DFT results

[optB86b-vdW on r2SCAN geometries] niobium (space group Im-3m), yttrium diffusion by exchange with a vacancy, substitutional on the Nb site, paired with V_Nb (remark: not checked against measurements): barrier to long-range 3D migration = 0.95 eV, maximum saddle-point energy of the dopant-moving jumps, with the lowest dopant–vacancy pair as zero = 0.08 eV, vacancy–solute binding energy, positive for attraction = 0.96 eV
[r2SCAN] ruthenium monosilicide (space group Pm-3m), Au_i migration (remark: not checked against measurements; sensitive to the numerical settings): barrier to long-range 3D migration = 1.15 eV, solution energy at the highest saddle point, relative to bulk Au = 9.82 eV
[optB86b-vdW on r2SCAN geometries] Ti2CN (space group I41/amd), V migration by the vacancy mechanism, an ordered alloy, on Ti's site, paired with a vacancy of Ti (remark: not checked against measurements; activation energies built on it missed their lab check): barrier to long-range 3D migration = 4.30 eV, maximum saddle-point energy of the dopant-moving jumps, with the lowest dopant–vacancy pair as zero = 4.30 eV
[r2SCAN] diffusion of the pair of substitutional S and a vacancy on Al sites along the coincidence interface of Al3Sc(111) with Ru(0001), matched at 3:13 surface cells, rotated by 16.1°, Ru strained by 2.7% and 2.7% (remark: this method missed its lab check; an idealized interface): migration energy barrier in the [10-1] direction = 1.73 eV, migration energy barrier in the [-12-1] direction = 1.73 eV, minimum migration barrier over directions, relative to the bulk value = 0.33 eV, migration barrier in the easiest direction minus the bulk's, plus the segregation energy = -0.77 eV
[RPBE] diffusion of the interstitial H along the coincidence interface of tetragonal WSi2(110) with Ta-terminated WC-type TaN(0001), matched at 4:9 surface cells, rotated by 0.2°, TaN strained by 3.1% and 2.3% (remark: the same calculation in r2SCAN missed its lab check; an idealized interface): migration energy barrier in the [-111] direction = 0.65 eV, migration activation energy in-plane, at right angles to [-111] = 0.65 eV, minimum migration barrier over directions, relative to the bulk value = 0.34 eV, migration barrier in the easiest direction minus the bulk's, plus the segregation energy = -1.01 eV
[r2SCAN] tantalum carbide (space group Fm-3m), Be_i migration (remark: not checked against measurements): barrier to long-range 3D migration = 2.22 eV, solution energy at the highest saddle point, relative to bulk Be = 5.86 eV
[PBEsol on r2SCAN geometries] vanadium aluminum carbide (space group P63/mmc), indium diffusion by exchange with a vacancy, substitutional on the Al site, paired with V_Al (remark: not checked against measurements; activation energies built on it missed their lab check): barrier to migration parallel to the (001) plane = 0.78 eV, maximum saddle-point energy of the dopant-moving jumps, with the lowest dopant–vacancy pair as zero = 0.63 eV
[RPBE on r2SCAN geometries] NbB2 (space group P6/mmm), Pt migration by the interstitial mechanism (remark: not checked against measurements): barrier to migration parallel to the (001) plane = 4.39 eV, upper bound on the migration barrier for three-dimensional diffusion = 4.45 eV, solution energy at the highest saddle point, relative to bulk Pt = 10.86 eV, true interstitial energy above the ground-state configuration on a host lattice site = 4.31 eV, migration barrier for purely interstitial diffusion, without occupying a host lattice site = 0.07 eV
[PBEsol on r2SCAN geometries] niobium nitride (space group P-6m2), tin diffusion by exchange with a vacancy, substitutional on the Nb site, paired with V_Nb (remark: not checked against measurements; activation energies built on it missed their lab check): barrier to migration parallel to the (001) plane = 3.24 eV, upper bound on the migration barrier for three-dimensional diffusion = 3.42 eV, maximum saddle-point energy of the dopant-moving jumps, with the lowest dopant–vacancy pair as zero = 1.31 eV
[optB86b-vdW on r2SCAN geometries] RhAl (space group Pm-3m), Ni migration by the vacancy mechanism, on Rh's site, paired with a vacancy of Rh (remark: not checked against measurements; an upper bound; activation energies built on it missed their lab check): barrier to long-range 3D migration = 3.33 eV, maximum saddle-point energy of the dopant-moving jumps, with the lowest dopant–vacancy pair as zero = 2.73 eV
[PBEsol] diffusion of the pair of substitutional Ti and a vacancy on Ni sites in bulk CsCl-type NiAl (remark: not checked against measurements): migration energy = 2.73 eV
[PBEsol] diffusion of the pair of substitutional Cl and a vacancy on N sites along the (11-22) twin boundary in WC-type TaN (remark: not checked against measurements): migration energy barrier in the [1-100] direction = 3.35 eV, migration energy barrier in the [11-2-3] direction = 3.11 eV
[RPBE on r2SCAN geometries] rhenium (space group P63/mmc), chromium diffusion by exchange with a vacancy, substitutional on the Re site, paired with V_Re (remark: not checked against measurements): barrier to long-range 3D migration = 1.40 eV, maximum saddle-point energy of the dopant-moving jumps, with the lowest dopant–vacancy pair as zero = 1.00 eV, vacancy–solute binding energy, positive for attraction = 0.09 eV
[PBEsol on r2SCAN geometries] niobium disilicide (space group P6222), bismuth diffusion by exchange with a vacancy, substitutional on the Si site, paired with V_Si (remark: not checked against measurements; activation energies built on it missed their lab check): diffusion barrier along [001] = 1.35 eV, upper bound on the migration barrier for three-dimensional diffusion = 1.47 eV, maximum saddle-point energy of the dopant-moving jumps, with the lowest dopant–vacancy pair as zero = 0.54 eV
[optB86b-vdW on r2SCAN geometries] niobium carbide (space group Fm-3m), Zn_i migration (remark: not checked against measurements): barrier to long-range 3D migration = 2.15 eV, solution energy at the highest saddle point, relative to bulk Zn = 9.24 eV
[RPBE] diffusion of the pair of substitutional Al and a vacancy on Si sites along the (114)[1-10] symmetric tilt grain boundary in C11b WSi2 (remark: not checked against measurements): migration energy barrier in the [1-10] direction = 1.74 eV, migration energy barrier in the [22-1] direction = 2.86 eV, minimum migration barrier over directions, relative to the bulk value = 1.12 eV, migration barrier in the easiest direction minus the bulk's, plus the segregation energy = -0.69 eV
[RPBE] diffusion of the pair of substitutional Cu and a vacancy on Ti sites along the Σ13 (510)[001] symmetric tilt grain boundary in rock-salt TiN (remark: not checked against measurements): migration energy barrier in the [001] direction = 2.56 eV, migration energy barrier in the [1-50] direction = 3.44 eV, minimum migration barrier over directions, relative to the bulk value = -0.05 eV, migration barrier in the easiest direction minus the bulk's, plus the segregation energy = -1.43 eV
[PBEsol] Ni (space group Fm-3m), Co migration by the vacancy mechanism, path: the lowest for long-range travel, on Ni's site, paired with a vacancy of Ni: migration barrier = 1.23 eV
[RPBE on r2SCAN geometries] Ta2N (space group P-31m), Hf migration by the vacancy mechanism, on Ta's site, paired with a vacancy of Ta (remark: not checked against measurements; activation energies built on it missed their lab check): barrier to migration parallel to the (001) plane = 3.49 eV, upper bound on the migration barrier for three-dimensional diffusion = 4.20 eV, maximum saddle-point energy of the dopant-moving jumps, with the lowest dopant–vacancy pair as zero = 3.48 eV
[PBEsol on r2SCAN geometries] HfC (space group Fm-3m), W migration by the vacancy mechanism, on Hf's site, paired with a vacancy of Hf (remark: not checked against measurements; a lower path may be missing; activation energies built on it missed their lab check): barrier to long-range 3D migration = 6.16 eV, maximum saddle-point energy of the dopant-moving jumps, with the lowest dopant–vacancy pair as zero = 6.16 eV
[r2SCAN] rutile tin dioxide, He_i migration, path: the lowest for long-range travel along one line, charge 0 (remark: not checked against measurements): migration barrier = 0.12 eV, migration volume (positive if pressure raises the barrier) = 0.6 Å³, biaxial strain sensitivity of the activation energy for migration, (001) plane, tension positive = -16 meV/%, strain coefficient of the migration energy under uniaxial tension along [100] = -3 meV/%
[PBEsol] diffusion of the pair of substitutional Cl and a vacancy on Co sites in bulk CoSi2 (remark: the same calculation in r2SCAN missed its lab check; a path might leave an antisite behind): migration energy = 2.62 eV
[PBEsol on r2SCAN geometries] iridium monosilicide (space group Pnma), cadmium diffusion by exchange with a vacancy, substitutional on the Si site, paired with a Si vacancy, b < a < c setting (remark: not checked against measurements; an upper bound; activation energies built on it missed their lab check): diffusion barrier along [010] = 1.40 eV, upper bound on the migration barrier within the (001) plane = 2.28 eV, upper bound on the migration barrier for three-dimensional diffusion = 2.44 eV, maximum saddle-point energy of the dopant-moving jumps, with the lowest dopant–vacancy pair as zero = 0.40 eV
[r2SCAN] molybdenum (space group Im-3m), antimony diffusion by exchange with a vacancy, substitutional on the Mo site, paired with V_Mo (remark: not checked against measurements): barrier to long-range 3D migration = 1.87 eV, maximum saddle-point energy of the dopant-moving jumps, with the lowest dopant–vacancy pair as zero = 0.65 eV, vacancy–solute binding energy, positive for attraction = 0.73 eV